formula, case, theory, remark, result
monoclinic HfO2, "O-site Se, charge +1, spin 1/2, on the O site with 3 Hf at a mean 2.08 Å, about C1 symmetry, nucleus: Hf with 6 O at 2.04 to 2.27 Å and 1 Se at 2.52 Å, 2.52 Å from the atom with the most spin", DD-PBE0 on HSE06 geometries, this charge is never the stable one, atomic spin population (Voronoi partitioning) 0.029 electrons
bare Cu(111) surface, "band of the umbrella of CH3 bonded to Si (3 modes per cell) at the reacting site after the step SiMe3(NMe2) → SiMe3* + NMe2*, 0.9 nm² supercell", r2SCAN+rVV10, such values missed their lab check in r2SCAN+rVV10; the product may have lower forms, intensity-weighted band centre (harmonic) 1249 cm⁻¹; ν̃_harm with H replaced by ²H 972 cm⁻¹
a shorted capacitor of wurtzite Zn0.67Mg0.33O (0001) between W(110) electrodes, "8 cation planes thick, ordered alloy with zigzag chains of the rarer cation, bcc W strained to fit the film, single domain", LDA on r2SCAN+rVV10 geometries, "not checked against measurements; the electrode is strained by up to 5.7%; an interface reacted; carriers spilled into the film in r2SCAN+rVV10, so barriers and fields reflect a pinned band edge, not the interface", out-of-plane internal field E_int in the film (positive if parallel to the polarization) 3.2 MV/cm
gas-phase proton-transfer reaction SiCl2I2 + HI → SiClI3 + HCl, -, PBE0-D3(BJ)//ωB97X-D3(BJ), -, enthalpy change from reactants to products at 298 K 10.7 kJ/mol